Simulation summary

Formula & Space group & Method & Volume-normalized absorption cross section of a small nanosphere in water (400–700 nm) [μm²/μm³] & Volume-normalized absorption cross section of a small nanosphere in water (700–1350 nm) [μm²/μm³] \\
\hline
LaAuIn$_{4}$ & Cmcm & r2SCAN & 13 & 4.0 \\
SrAuIn & P-62m & r2SCAN & 27 & 5.3 \\
LuAuIn & P-62m & r2SCAN & 15 & 3.2 \\
Hf6RhAl2 & P-62m & r2SCAN & 13 & 5.5 \\
CsRb2Te2 & Cmcm & r2SCAN+rVV10 & 2.5 & 8.9 \\
Hf$_{2}$TiNi$_{2}$Pd$_{2}$P$_{4}$ & Pm & r2SCAN & 14 & 3.8 \\
LaRh$_{3}$B$_{2}$ & P6/mmm & r2SCAN & 16 & 4.7 \\
ScNi$_{4}$Zn & F-43m & r2SCAN & 20 & 3.5 \\
SrPtAs$_{2}$ & P2/m & r2SCAN & 13 & 2.8 \\
Ta$_{2}$NiSe$_{6}$ & C2/m & r2SCAN+rVV10 & 10 & 4.6 \\
Ca2YPd3 & Cmmm & r2SCAN & 37 & 4.4 \\
La$_{3}$Au$_{5}$Zn$_{6}$ & Immm & r2SCAN & 22 & 4.4 \\
SrNi6Ge4 & P-6m2 & r2SCAN & 19 & 6.2 \\
Rh5GeSi2 & Pbam & r2SCAN & 14 & 4.4 \\
Y2CoGa & Amm2 & r2SCAN & 23 & 5.9 \\
Rh$_{2}$Se$_{3}$ & P-31c & r2SCAN & 15 & 5.1 \\
VW$_{8}$Mo$_{4}$ & R-3m & r2SCAN & 10 & 4.4 \\
GaSn2 & R-3m & r2SCAN & 3.8 & 2.3 \\
cubic TbCu4Au & #216 & r2SCAN & 16 & 9.3 \\
orthorhombic Sr2AgN & #63 & r2SCAN & 28 & 4.3 \\
Ti2AgN & Pmmn & r2SCAN & 17 & 4.5 \\
Ca$_{2}$Cu$_{4}$SnGe$_{3}$ & P-4m2 & r2SCAN & 24 & 5.5 \\
La$_{3}$Cu$_{4}$Ga$_{2}$ & C2/m & r2SCAN & 22 & 4.7 \\
YAlSn & Cmcm & r2SCAN & 12 & 4.5 \\
Ir2SnSb & Pmc21 & r2SCAN & 13 & 3.9 \\
CaZn$_{2}$ & Fd-3m & r2SCAN & 26 & 2.8 \\
Zr$_{3}$Ru$_{5}$B$_{2}$ & P4/mbm & r2SCAN & 7.4 & 5.0 \\
SrAg$_{4}$Zn$_{2}$ & I4/mmm & r2SCAN & 23 & 3.5 \\
Y$_{4}$Pd$_{3}$Pt & Pm & r2SCAN & 21 & 6.7 \\
Mg$_{3}$TiPt$_{12}$ & P4/mmm & r2SCAN & 11 & 3.7 \\
Y$_{6}$Pd$_{2}$Zn & Immm & r2SCAN & 22 & 5.5 \\
NdRu2B2 & Fddd & r2SCAN & 13 & 4.8 \\